First-principles data

KSn2I4Br (I4/mcm, No. 140) | HSE | calculated least direct gap: 2.61 eV
NaGaGeSe4 (I-4) | r²SCAN+rVV10 | bulk modulus: 24 GPa
Ni5Pd3 (R-3m) | r²SCAN | volume: 12.4 Å³/atom
TaHg2Ga (P4/mmm, No. 123), (111) surface plane | r²SCAN | work function: 4.57 eV
Sr7MgPt8F48 (R-3, No. 148) | r²SCAN0 | density: 5.20 g/cm³ | energy above competing phases: 32 meV/atom
BaPtGa (P-6m2, No. 187) | r²SCAN | formation energy: -0.83 eV/atom
AgMnPd14S16 (C2) | r²SCAN | density: 6.33 g/cm³ | cohesive energy: 3.92 eV/atom | states at Fermi level: 0.172 per eV per atom
Li2ZnZrO4 (I-4m2, No. 119), neutral O vacancy | r²SCAN | change of the net moment by a vacancy: 0.00 μB
TlYSe2 (R-3m, No. 166), (10-14) surface plane | HSE06, as a correction to r²SCAN+rVV10 | ionisation energy by HSE06: 4.19 eV | electron affinity by HSE06: 2.58 eV
LaGe (Cmcm) | r²SCAN | largest atomic moment: 0.13 μB | magnetisation: 0.00 T | size of the spin polarisation at Fermi level: 0.00 % | lead of parallel spins over the best other order: -10.5 meV per magnetic atom
Pt8Si3S (P4/nmm, No. 129) | r²SCAN | volume: 16.9 Å³/atom
KFeSi3O8 (P3, No. 143), element: Li | r²SCAN+U | mean binding energy of Li in the voids: 2.22 eV | mean voltage on filling with Li: 2.22 V | swelling on filling with Li: -1.6 % | Li atoms taken up per formula unit: 1 | energy above rivals once filled with Li: 47 meV per atom
MgPt7 (Fm-3m, No. 225) | r²SCAN | bulk modulus: 242 GPa
SrZrN2 (P4/nmm, No. 129), neutral N vacancy, in the nitrogen-rich limit | r²SCAN | formation energy: 3.45 eV
Sr2HfO4 (P42/ncm, No. 138) | r²SCAN | depth of the self-trapped hole's level: 1.90 eV | hole self-trapping energy: 0.74 eV
CsPr3CTe3 (P63/m, No. 176) | r²SCAN+rVV10 (remark: 4f moments left out) | net magnetic moment: 0.00 μB/atom
ZnPt3O6 (Cmmm) | r²SCAN | volume: 11.2 Å³/atom
YPd5Tl2 (I4/mmm) | r²SCAN | bulk modulus: 114 GPa
Pa2SnO6 (P-1, No. 2) | r²SCAN | bulk modulus: 117 GPa
Cu2W4O13 (Cc) | r²SCAN | formation energy: -1.97 eV/atom
Fe2PdCu (P4mm, No. 99), (102) surface plane | r²SCAN | surface energy: 1.88 J/m2
Lu4Pd2N (Fd-3m, No. 227), interstitial He atom | r²SCAN (remark: in a cell of 28 atoms) | binding energy of one added He atom: -2.11 eV | volume that one added He atom takes up: 6.4 Å³
Ca9Bi2Te6 (Cmc21, No. 36) | r²SCAN+rVV10 | volume: 33.2 Å³/atom
Li12Al13O26 (P-1, No. 2) | r²SCAN | bulk modulus: 148 GPa
Sc5Zr2B13 (Pm, No. 6) | r²SCAN | shear modulus: 148 GPa | Young's modulus: 351 GPa
KNaAl2Te2S2 (C2/c, No. 15) | r²SCAN+rVV10 | shear modulus: 8 GPa | Young's modulus: 22 GPa
Ni2BeSi (Fm-3m, No. 225) | r²SCAN, harmonic | lowest optical phonon at Γ (negative if imaginary) by r2SCAN: 204 cm⁻¹ | highest phonon at Γ without the LO shift by r2SCAN: 411 cm⁻¹ | lowest phonon among the waves that double the cell (negative if imaginary) by r2SCAN: 109 cm⁻¹ | most imaginary phonon (negative, or 0 if there is none) by r2SCAN: 0 cm⁻¹ | top of the phonon spectrum by r2SCAN: 433 cm⁻¹ | mean phonon frequency by r2SCAN: 275 cm⁻¹
RhPdSi (F-43m, No. 216) | r²SCAN | density: 8.92 g/cm³ | energy above competing phases: -9 meV/atom | cohesive energy: 5.49 eV/atom | states at Fermi level: 0.39 per eV per atom
Tl2Ga2SiSe6 (I4/mcm, No. 140) | r²SCAN+rVV10 | mean surface energy of the equilibrium shape: 0.33 J/m² | share of the equilibrium shape on its main form of face: 33 % | flatness of the equilibrium shape: 1 | elongation of the equilibrium shape: 2.62 | sphericity of the equilibrium shape: 0.85 | formation energy of a 5 nm particle: -0.564 eV per atom
LaYO2F2 (R3m, No. 160), (11-20) surface plane | r²SCAN | surface energy: 0.96 J/m2
Cs2Ca2(SO4)3 (P213) | r²SCAN (remark: with most of the surface rearranged) | mean surface energy of the equilibrium shape: 0.52 J/m² | share of the equilibrium shape on its main form of face: 44 % | flatness of the equilibrium shape: 1 | elongation of the equilibrium shape: 1 | formation energy of a 5 nm particle: -2.202 eV per atom
ordered PdTe1.5Se0.5 (P-3m1, No. 164) | r²SCAN | calculated band gap: 0.00 eV